| compound | space group | system | method | remark | result |
|---|---|---|---|---|---|
| ordered Ba0.5Sr0.5CoRh2In4 | P2/m | - | PBEsol | without LO-TO splitting | highest phonon wavenumber at q = 0 (without LO–TO splitting) 213 cm^-1 |
| ordered PbS0.25Se0.25Te0.5 | Imma | +1.5% shear, axes [010] and [001] | r²SCAN | - | mh* (harmonic average over directions) 0.132 mₑ; E(ε) − E(0) 0.375 meV atom⁻¹; shear stress τ 0.256 GPa |
| Sc2PdGa2 | P4/mbm | - | LDA | - | computed bandgap energy 0.00 eV |
| Zr3Co2Cu | P4/mmm | +1% biaxial strain in the (001) plane | EAM (force field) | - | E(ε) − E(0) 1.060 meV atom⁻¹; average of the two in-plane principal stresses (tension taken as positive) 0.967 GPa |
| ordered Mg0.5Hg0.5MnTe2 | R3m | - | PBEsol | not the ground state | maximum atom-resolved spin moment 4.433 μB |
| TaW6Cu | P4/mmm | - | SevenNet-0 (machine-learned potential) | - | volume per atom 15.9 Å^3/atom |
| Ba2AgAu4Sb3 | P-4m2 | - | r²SCAN | - | mean density of states in a window of roughly ±0.2 eV centred on EF 0.274 states/eV per atom |
| GaAl2B2Sb5 | R3m | at 2 GPa | r2SCAN-L | - | volume per atom 24.0 Å^3/atom |